DFT results

Compound, System, Theory, Density of states within about 0.2 eV of the Fermi level [states/eV per atom], Spin polarisation near the Fermi level [%], Largest spin moment on one atom [μB]
Nb2Co7, "(001) film, about 12 Å thick, with Ni for the outermost Co", WC, 1.192, -33.66, 0.960